At the r2SCAN level, intermetallic La₂AgGa [Fm3̄m] shows a plasma frequency of 2.70 eV, a rms Fermi velocity of 3.14 ×10⁵ m/s, a resistivity times mean free path of 24.7 ×10⁻¹⁶ Ω m² and a spin polarisation of current of -15 %.
According to r2SCAN, Ti6In2N [I4/mmm] has a plasma frequency of 2.14 eV, a rms Fermi velocity of 2.31 ×10⁵ m/s, a resistivity times mean free path of 27.1 ×10⁻¹⁶ Ω m², a lowest plasma frequency of 2.11 eV, a highest plasma frequency of 2.15 eV and a resistivity times mean free path along best axis of 25.9 ×10⁻¹⁶ Ω m².
At the r2SCAN level, intermetallic EuYPb₆ [P4/mmm] shows a plasma frequency of 5.46 eV, a rms Fermi velocity of 7.39 ×10⁵ m/s, a resistivity times mean free path of 13.4 ×10⁻¹⁶ Ω m², a lowest plasma frequency of 5.34 eV, a highest plasma frequency of 5.68 eV and a resistivity times mean free path along best axis of 12.5 ×10⁻¹⁶ Ω m².
According to r2SCAN, intermetallic MgZrAuIn [Pmmm] has a plasma frequency of 4.55 eV, a rms Fermi velocity of 5.53 ×10⁵ m/s, a resistivity times mean free path of 14.1 ×10⁻¹⁶ Ω m², a lowest plasma frequency of 4.19 eV, a highest plasma frequency of 5.19 eV and a resistivity times mean free path along best axis of 10.7 ×10⁻¹⁶ Ω m².